First-principles data

| Formula | Symmetry | System | Functional | Remark | Result |
|---|---|---|---|---|---|
| amorphous InGaZnO4 | - | O atom (bonded to 1 In, 1 Ga and 1 Zn; 2.80 Å from the defect) at an O vacancy holding two H (charge 0; as two H on metals; the missing O was bonded to 3 In and 1 Ga; nearest metals Ga at 1.7 Å, In at 2.1 Å, In at 2.3 Å, In at 2.6 Å and Zn at 3.4 Å) | DFT (r2SCAN) | such values missed their lab check; a learned potential made the glass | quadrupole coupling C_Q of ¹⁷O 5.66 MHz; field-gradient asymmetry η 0.36 |
| the aqueous cleavage of the Ga-O bond of [Ga(H2O)5-OH2]³⁺ by water | - | 3 further explicit waters, in pure water, water exchange | B3LYP-D4/C-PCM | this method missed its lab check; continuum solvation is poor at so high a charge; ωB97M-V's barriers on metals are below measured ones | Gibbs energy rise at 25 °C (between the two points that set ωB97M-V's barrier) 45.7 kJ/mol |
| CN adsorbed on Al3Sc(111) exposing both Al and Sc atoms | - | - | r2SCAN+rVV10//rev-vdW-DF2 | the same calculation in rev-vdW-DF2 missed its lab check; the surface itself rearranges | formation energy (against CH4(g), NH3(g) and H2(g)) 2.09 eV |
| wurtzite gallium nitride | P63mc | oxygen interstitial, q = +1, S = 1/2, n_def = 1 × 10²⁰ cm⁻³, no scattering by free electrons or holes | HSE06 (partly with r2SCAN force constants) + T-matrix and Boltzmann transport | the same calculation in r2SCAN missed its lab check on dopants that give free carriers; the defect's scattering is probably a little low; leaves out scattering by the defect's spin or reorientation; from a small supercell, whose images affect the defect strongly | mean phonon-defect scattering rate from the force-constant change alone (1 THz) 0.042 ns⁻¹; mean phonon-defect scattering rate from the force-constant change alone (1.5 THz) 0.25 ns⁻¹; mean phonon-defect scattering rate from the force-constant change alone (2 THz) 0.96 ns⁻¹; mean phonon-defect scattering rate from the force-constant change alone (3 THz) 9.9 ns⁻¹; mean phonon-defect scattering rate from the force-constant change alone (4 THz) 56 ns⁻¹; mean phonon-defect scattering rate from the force-constant change alone (6 THz) 40 ns⁻¹ |
| amorphous HfO2 with 6.7 OH per nm² | - | reaction O-H* + HfCpCl3 → O-HfCl3* + CpH (HfCpCl3 = trichloro(cyclopentadienyl)hafnium) at a full inhibitor layer of bis(dimethylamino)dimethylsilane (bound by SiMe2(NMe2)2 + H* → SiC4H12N* + C2H7N; 1.7 per nm²), 1.19 nm² cell, gas at 10 Pa | transition-state theory on r2SCAN+rVV10 | not checked against measurements; one patch of a glass that a learned potential made; with estimated vibrations | log10 of the net rate per site in s⁻¹, ignoring competing reactions (150 °C) -9.4; log10 of the net rate per site in s⁻¹, ignoring competing reactions (250 °C) -8.0; log10 of the net rate per site in s⁻¹, ignoring competing reactions (350 °C) -7.0 |
| freestanding Hf0.5Zr0.5O2 membrane with (100) faces and 10 cation layers, derived from the tetragonal P42/nmc polymorph | - | Miller indices referred to a 3.6 × 3.6 × 5.2 Å cell, alternating Hf and Zr planes, clean surface | r2SCAN+rVV10 | not checked against measurements; it may have no barrier to the lower form; only metastable | mean bond length of O bound to 2 cations (at the surface) 2.06 Å; mean Bader charge of O bound to 2 cations (at the surface) -1.26 e; mean bond length of O bound to 3 cations (at the surface) 2.16 Å; mean Bader charge of O bound to 3 cations (at the surface) -1.31 e |
| zincblende gallium phosphide | F-43m | arsenic incorporated on the phosphorus sublattice, defect conc. 1E20/cm³, charge 0 | PBEsol (partly with r2SCAN force constants) + T-matrix and Boltzmann transport | the same calculation in r2SCAN missed its lab check | mean phonon-defect scattering rate (0.5 THz) 0.0047 ns⁻¹; mean phonon-defect scattering rate (1 THz) 0.093 ns⁻¹; mean phonon-defect scattering rate (1.5 THz) 0.76 ns⁻¹; mean phonon-defect scattering rate (2 THz) 7.4 ns⁻¹; mean phonon-defect scattering rate (3 THz) 21 ns⁻¹ |
| CHNH* → HCN* + H* on the Si-terminated CoSi2(111) surface | - | - | rev-vdW-DF2 | - | N-H distance in the transition state (breaking bond) 1.53 Å; magnitude of the transition state's imaginary frequency (rigid slab) 1325 cm-1; net Bader charge on the adsorbate in the transition state -1.64 e; zero-point correction to the forward barrier -0.19 eV |
| Si_3≡Si• defect near the interface of SiO2 on Si-strained Si0.75Ge0.25(001) | - | 0.8 Å into the Si0.75Ge0.25 from interface 2, total charge 0, reaction: Si-H → H in one of that atom's back bonds | r2SCAN + harmonic transition-state theory | one path at one site in one model; only H's modes are counted; no tunnelling; the same calculation in HSE06 missed its lab check | kinetic isotope effect on the forward rate, hydrogen over deuterium (at 125 °C) 1.8; kinetic isotope effect on the forward rate, hydrogen over deuterium (at 400 °C) 1.6; kinetic isotope effect on the reverse rate, hydrogen over deuterium (at 125 °C) 1.5; kinetic isotope effect on the reverse rate, hydrogen over deuterium (at 400 °C) 1.4 |
| one Au atom on free-standing monolayer 1H-MoSe2 with O in place of one Se of the upper face | - | at the transition state for passing through | r2SCAN+rVV10 | - | height above the sheet's mid-plane -0.77 Å; Bader charge of Au -0.23 e; Hirshfeld moment of Au 0.03 μB; net spin moment 1 μB; shortest Au-Se distance 2.39 Å; shortest Au-Mo distance 2.52 Å |
| Pca2₁ HfO2 with La on 6.25% and Nb on 6.25% of the cation sites | - | (001) film with εxx = εyy = +2% in the film plane, one quasirandom Hf28La2Nb2O64 supercell, monodomain, index 1 for the long axis, index 3 for the polarization direction relative to fluorite | DFT (PBEsol) | not checked against measurements | elastic constant C44 79 GPa; elastic constant C55 57 GPa; elastic constant C66 93 GPa |
| (001)-oriented TiO2/ZrO2 superlattice in the rutile structure | - | 5 and 1 cation planes in turn, stress-free, space group Cmcm, the ideal rutile cell's axes a ≤ b | DFT (PBEsol) | the same calculation in r2SCAN+rVV10 missed its lab check; the rutile cell can't hold a distortion that may lower it; undoped rutile TiO2 comes out much too soft | soft-mode frequency along a 135 cm-1; soft-mode frequency along b 135 cm-1; soft-mode frequency along c 24 cm-1; soft-mode share of the ionic permittivity along a 0.64; soft-mode share of the ionic permittivity along b 0.64; soft-mode share of the ionic permittivity along c 0.91 |
| BH2OCH(CH2N(CH3)2)(CH3)/Cu(111) | - | - | optB88-vdW//rev-vdW-DF2 | the same calculation in rev-vdW-DF2 missed its lab check | adsorption energy (negative if bound) -0.64 eV; formation energy (against BH3(g), H2O(g), CH4(g), NH3(g) and H2(g)) 1.95 eV |
| gas-phase reaction [AlMe2(OiPr)]2 → 2 AlMe2(OiPr) | - | - | a collision-limit estimate on CCSD(T)//PBE0-D3(BJ) | not checked against measurements | log10 of an upper bound on the high-pressure rate constant in s⁻¹ (200 °C) -7.1; log10 of an upper bound on the high-pressure rate constant in s⁻¹ (300 °C) -2.3; log10 of an upper bound on the high-pressure rate constant in s⁻¹ (400 °C) 1.0 |
| non-crystalline SiO2 carrying 4.1 OH per nm² of surface | - | surface O atom (bonded to Si, and to C of the adsorbate; 2.3 Å below the adsorbate-free surface's top heavy atom) beside reacted CO2 (inserted into a surface Si-O bond), surface coverage 0.69 nm⁻² | r2SCAN+rVV10 | one small patch, and a learned potential made the glass; the surface is metastable, as it has a lower form; other products may be lower | bond length O-Si 1.67 Å; bond length O-C (to the adsorbate) 1.33 Å |
| bare TiO2 anatase (101) surface | - | O atom (in C5HF6O2; bonded to C, and to Ti of the surface; one of 2 alike) of reacted hexafluoroacetylacetone (enol) (split into C5HF6O2 (on Ti) and H (on O)), surface coverage 0.86 nm⁻² | PBEsol ΔSCF on r2SCAN+rVV10 geometries | its lab check passed, but had no case like this; other products may be lower | core-level O 1s binding energy (from the vacuum level of the adsorbate-free surface, calibrated to one measured line) 537.36 eV; core-level O 1s binding-energy shift (relative to the substrate's own line) 1.69 eV |
| wurtzite zinc oxide | P63mc | copper incorporated on the zinc sublattice, charge +1, spin 1, about C1 symmetry, nucleus: O with 1 Cu at 1.91 Å and 3 Zn at 1.99 to 2.02 Å, 1.91 Å from the atom with the most spin | r2SCAN on HSE06 geometries | - | net spin on the atom (in its Voronoi cell) 0.121 electrons |
| wurtzite AlN with 16.7% Lu on the cation sublattice | - | ε = +1% (biaxial), (0001) film, Al40Lu8N48 SQS supercell, collective wurtzite-to-wurtzite inversion via the layered-hexagonal geometry | DFT (PBEsol) | not checked against measurements | switching barrier 273.2 meV per formula unit; energy of the reversed state relative to the start, with the dopants left in place 2.0 meV per formula unit; spontaneous polarization (half the charge switched along c) 115.2 μC/cm² |
| hydrogen at the Σ9 (114)[1-10] symmetric tilt grain boundary in fcc rhodium | - | lowest-energy site, one solute atom per 1.23 nm² | DFT (r2SCAN) | - | shortest H-Rh distance from the solute 1.82 Å; Bader charge of the H solute -0.12 e; Voronoi volume of the H solute 8.0 Å³ |
| bromellite (beryllium oxide) | - | carbon incorporated on the oxygen sublattice | hybrid DFT (HSE06) | an unsure finite-size correction; the carriers may be the host's own; a charge may not be stable; the host's gap may be too narrow | transition level above valence band (+6/+4) 0.77 eV; transition level below conduction band (+6/+4) 8.79 eV |
| isolated Sb atom on free-standing monolayer 1H-MoS2 with one Re-for-Mo substitution | - | - | r2SCAN+rVV10 | this method missed its lab check; may not be converged | energy relative to the free atom (at the transition state for passing through) 5.03 eV; energy relative to bulk Sb (at the transition state for passing through) 7.82 eV; energy relative to an adatom on the pristine sheet (at the transition state for passing through) 5.30 eV |
| NH2/NH-terminated β-Si3N4(0001) (6.0 NH2 nm⁻², 6.0 NH nm⁻²) | - | band of the symmetric N-H stretch of weakly hydrogen-bonded NH2 bonded to Hf and Si (one mode per cell) at the reacting site before the step N-HfCl3* + NH3 → N-HfCl2(NH2)* + HCl (earlier: HfCl4 binds at N-H and loses Cl as HCl), lateral cell size 1.5 nm² | rev-vdW-DF2 | not checked against measurements | infrared intensity (per cell, field normal to the surface) 0.1 km/mol |
| missing oxygen atom in amorphous Ga-Zn oxide with an Ga-to-Zn atomic ratio of 1:5 | - | simulation cell of 150 atoms, sample ID 2, Fermi level at the conduction band bottom, energies vs. ½O2 | DFT (r2SCAN) | a learned potential made the glass; not checked against measurements | lowest formation energy plus long-range migration barrier (charge +2) 4.04 eV |
| gas-phase reaction vtms → Si(CH2)(CH3)2 + C2H4 | - | vtms: vinyltrimethylsilane, SiC5H12 | RPBE//PBE0-D3(BJ) | the same calculation in ωB97M-V missed its lab check on main-group barriers | activation enthalpy at 298 K (one step) 321.8 kJ/mol |
| Mg-doped tetragonal (P42/nmc) ZrO2 with Mg on 3.12% of cation sites and compensating vacancies on 1.56% of O sites | - | epitaxially strained to the (111) plane of the polar phase at +1% biaxial strain, in its own lowest-energy orientation, single Zr31MgO63 SQS | r2SCAN+rVV10 | - | mean Bader charge of Mg 1.77 e; mean Bader charge of Zr 2.69 e; mean Bader charge of O -1.35 e |
| bare W(110) | - | N atom (in C2H6N; bonded to 2 C, and to 2 W of the surface) of reacted Ta(NMe2)5 (split into C8H24N4Ta (on W) and C2H6N (on W)), coverage 0.88 per nm² | r2SCAN on r2SCAN+rVV10 geometries | other products may be lower | Bader charge of N (ground state) -1.27 e; Bader charge of N (with the core hole, counting its charge) -1.21 e; adsorbate's gain of Bader electrons with the core hole (which overstates the charge transfer) 0.60 |
| the aqueous conversion of [Mn(C6H4N3)(H2O)5]⁺ (octahedral, sextet, ligand bound by 1 ring N) to [Mn(C6H4N3)(H2O)4]⁺ (trigonal bipyramidal, sextet, ligand bound by 1 ring N) | - | balanced by liquid water; ligand, in any protonation state: benzotriazole | ωB97M-V/SMD//B3LYP-D4 with no outer waters | not checked against measurements; a structure keeps a stray imaginary mode | standard Gibbs energy change at 25 °C 12.3 kJ/mol |
| surface reaction MoCl5(ad) → MoCl4(ad) + Cl(ad) on the Si termination of tetragonal MoSi2(112) in the presence of preadsorbed Si (16.9 atoms per nm²) | - | simulation cell of 1.24 nm² in the surface plane | RPBE//rev-vdW-DF2 | the layer has a lower arrangement that the search missed; the surface itself rearranges; counts from the reactant's rearranged layer; the top may be too high, as its layer is in a higher form than the reactant's | energy of the transition state relative to the gas-phase reactant -1.06 eV; energy of the transition state less that on the clean surface, both relative to the gas 0.98 eV |
| wurtzite AlN with 8.33% Ga on the cation sublattice | - | no applied stress, one SQS realization with cell contents Al44Ga4N48 | DFT (PBEsol) | the same calculation in r2SCAN+rVV10 missed its lab check | optical permittivity perpendicular to c 4.63; optical permittivity along c 4.86 |
| titanium nitride | Fm-3m | decohesion between adjacent (311) planes, cleaved between atomic layers 0.64 Å apart, one surface N-terminated and the other Ti-terminated | PBEsol on rescaled r2SCAN geometries | not checked against measurements | relaxed work of separation (both faces together, in the 1×1 cell) 5.64 J/m²; rigid work of separation (both faces together, unrelaxed) 7.11 J/m²; peak traction (in rigid separation, estimated at r2SCAN's peak opening) 45.8 GPa |
| hydroxylated α-Al2O3(0001) surface with 15.3 bridging OH groups per nm² | - | O atom (in C13H17HfO; bonded to C and Hf; accepting an H bond from O) of the adsorbed product of the step O-H* + Hf(MeCp)2Me(OMe) → O-Hf(MeCp)2(OMe)* + CH4, surface coverage 0.73 nm⁻² | r2SCAN+rVV10 | the product may have lower forms | bond length O-C 1.39 Å; bond length O-Hf 2.00 Å; hydrogen-bond length from H to its acceptor (accepted from O) 1.71 Å; height above the adsorbate-free surface's top heavy atom 2.2 Å |
| zinc blende AlN with Ge on 12.5% of the cation sites and compensating vacancies on 4.17% of the cation sites | - | stress-free, one quasi-random Al40Ge6N48 cell | r2SCAN+rVV10 | - | volume per cation site 20.95 Å³ |